Computed values

We ran PBEsol on MnRh3Ga2(11-20) surface in P-3m1, trigonal (4.2 Å thick film) and found that its surface energy is 2.01 J/m2.